1. (101) surface of α-cristobalite SiO2 with a single-silanol density of 4.9 nm⁻², C atom (in CH3; bonded to 3 H, and to O of the surface) of reacted CH2 (turned into CH3 (with H from the slab, on O)), at a coverage of 0.61/nm²: r²SCAN ΔSCF on r²SCAN+rVV10 geometries (remark: its lab check passed, but had no case like this; other products may be lower) C 1s XPS binding energy referred to the vacuum level of the surface before adsorption and calibrated to a single measured peak 292.38 eV
2. bare W(110) surface, C atom (in C5O5W; bonded to O and W, and to 3 W of the surface; one of 2 alike) of the adsorbed product of the step W(CO)6 → W(CO)5* + CO*, at a coverage of 0.88/nm²: r²SCAN ΔSCF on r²SCAN+rVV10 geometries (remark: its lab check passed, but had no case like this; the product may have lower forms) C 1s XPS peak position on a Fermi-referenced binding-energy scale calibrated with one measured line 284.30 eV
3. fluorinated (-111) face of monoclinic-phase HfO2 carrying 18.3 fluorine atoms per square nanometer, C atom (in CH3Al; bonded to 3 H and Al) of reacted AlMe3 (split into CH3Al (on F) and C2H6 (with no bond to the surface)), at a coverage of 0.76/nm²: PBEsol ΔSCF on r²SCAN+rVV10 geometries (remark: its lab check passed, but had no case like this; the surface is metastable, as it has a lower form; other products may be lower) C 1s XPS binding energy referred to the vacuum level of the surface before adsorption and calibrated to a single measured peak 290.89 eV
4. gaseous trimethoxo(pentamethylcyclopentadienyl)titanium (Ti(C5Me5)(OMe)3), C atom (bonded to 3 H and O; one of 3 alike), free molecule: PBEsol ΔSCF on r²SCAN+rVV10 geometries EB(C 1s) (E_vac = 0, calibrated to one experimental line) 291.42 eV, C 1s chemical shift referenced to the carbon atom bonded to 4 H in the free CH4 molecule 0.58 eV